Calculated properties

r2SCAN+rVV10 predicts that a Cu atom (in C8H17Cu2N2; bonded to N and Cu, and to O of the surface; one of 2 alike) of the adsorbed product of the step O-H* + [Cu(iPr-amd)]2 → O-Cu2(iPr-amd)* + HiPr-amd (iPr-amd = N,N'-diisopropylacetamidinato) on hydroxylated α-Al2O3(0001), with 15.3 bridging OH per nm² (coverage 0.73 per nm²) (remark: the product may have lower forms) has a bond length Cu-N of 1.85 Å, a bond length Cu-Cu of 2.47 Å, a bond length Cu-O (to the surface) of 1.88 Å and a height above the adsorbate-free surface's top heavy atom of 1.8 Å.